Calculated properties

DFT-r2SCAN run on Ba2GeAs2 in P21/c finished: density = 5.19 g/cm³, energy above competing phases = -16 meV/atom, cohesive energy = 3.84 eV/atom
the study of adsorption in HSE06 (starting from r²SCAN's structures) run on TiTa₄Nb₄(110) surface in #139 finished: adsorption energy of H by HSE06 = -1.093 eV
r²SCAN+rVV10 run on ordered BeSn₀.₅Si₀.₅As₂ in #82 finished: density = 4.73 g/cm³, energy above competing phases = 14 meV/atom, cohesive energy = 3.80 eV/atom
DFT-r2SCAN run on BaGa₂B₂O₇ in #63 finished: shear modulus = 35 GPa, Young's modulus = 93 GPa